Calculated properties

[LDA] CoNiGeSi [Pmn21], -3.6% biaxial strain in the (001) plane: theoretical band gap = 0.00 eV
[LAK] HfTiV2Si4 [Pm]: theoretical band gap = 0.00 eV
[PBE0] In3PAsSb [P3m1]: theoretical band gap = 0.44 eV
[revPBE] Ga2AlP3 [Cmc21], +0.8% biaxial strain in the (100) plane (remark: doubtful: the k-points may have missed a band edge, or a crossing of bands): theoretical band gap = 1.64 eV
[PBEsol] FeNiSi2 [P21]: theoretical band gap = 0.00 eV
[PBE] ScSbSeTe2, nanosheet: theoretical band gap = 0.98 eV
[GLLB-SC] SnGeN2 [Ima2], -2.25% biaxial strain in the (001) plane, other dimensions held: theoretical band gap = 1.16 eV
[HSE06@PBE] monoclinic InGaO3 [C2/m]: theoretical band gap = 2.74 eV; vs experimental value: band gap 3.3 eV (β-Ga2O3 type, approximate)
[LDA] MoTe4Br [P-1], at 1 GPa: theoretical band gap = 0.72 eV
[WC] RuSn2 [I4/mcm], at 10 GPa: theoretical band gap = 0.00 eV
[PW91] Au7Ag [Pmmm], +1.5% uniaxial strain along [001], other dimensions held: theoretical band gap = 0.00 eV
[PBE+D3(BJ)] InGa3Te4 [P3m1], -1% uniaxial strain along [1-100]: theoretical band gap = 0.16 eV
[PBE] LaFe3Si2 [P6/mmm], -2.4% biaxial strain in the (0001) plane: theoretical band gap = 0.00 eV
[PBE+D3(BJ)] TaZrS3Te [P3m1]: theoretical band gap = 0.00 eV
[PBEsol] Hf4GaN3 [P63/mmc]: theoretical band gap = 0.00 eV
[PBE+D3] InAsS4, nanosheet, +2% biaxial strain in its plane: theoretical band gap = 0.00 eV
[PBEsol] h-ScN: theoretical band gap = 0.38 eV; vs experimental value: ScN (Fm-3m): band gap 0.9 eV
[GW (G0W0 from PBE)] AlTaO4 [I-4m2]: theoretical band gap = 4.00 eV
[PBEsol] Sc2PBr [P4/mmm], at 4 GPa: theoretical band gap = 0.00 eV
[GW (G0W0 from PBE)] SnTeO4 [Cmmm], at 5 GPa: theoretical band gap = 1.35 eV
[HSE06@PBE] CsLiClBr [R3m]: theoretical band gap = 5.33 eV
[HSE06] alpha-quartz SiO2 [P3221], +3% uniaxial strain along [1-100], other dimensions held: theoretical band gap = 7.50 eV; vs experimental value: unstrained SiO2 (α-quartz, P3121): band gap 8.9 eV
[PBE] Mg2Sb [Fm-3m]: theoretical band gap = 0.00 eV
[PBEsol] Zn2CdPbO4 [P4mm]: theoretical band gap = 0.00 eV
[GW (G0W0 from PBE)] GeSiO4 [I-4], -3% uniaxial strain along [100]: theoretical band gap = 7.68 eV
[HSE06@PBE] HfZrSe4 [P21/m]: theoretical band gap = 1.60 eV
[PBE+D3(BJ)] NaAgSe [P4/nmm], +0.75% biaxial strain in the (001) plane (remark: doubtful: so small a gap may close between the k-points): theoretical band gap = 0.10 eV
[PBE] WCr3O8 [Cmmm], +0.8% biaxial strain in the (001) plane: theoretical band gap = 0.00 eV
[PBE0@PBE] WO3 [Pm-3m], -1% biaxial strain in the (110) plane: theoretical band gap = 2.77 eV; vs experimental value: unstrained WO3 (phase not stated): band gap 2.8 eV (orthorhombic)
[PBE+D3] cubic AlP, +1% biaxial strain in the (001) plane: theoretical band gap = 1.48 eV; vs experimental value: unstrained AlP (zincblende, F-43m): band gap 2.45 eV (298 K, indirect)
[LDA] InScS3, sheet: theoretical band gap = 0.59 eV
[LDA] LiFeNbO4 [Imma], spins alternating (110) planes: theoretical band gap = 0.00 eV